First-principles data

Compound & Symmetry & Method & Average nearest-neighbor distance around Rb (CN = 5) [angstrom] \\
\hline
monoclinic RbSiH₂ & C2, No. 5 & r2SCAN & 2.997 \\
FrCsRb2Pt2H4 & Amm2 & HSE06 & 3.122 \\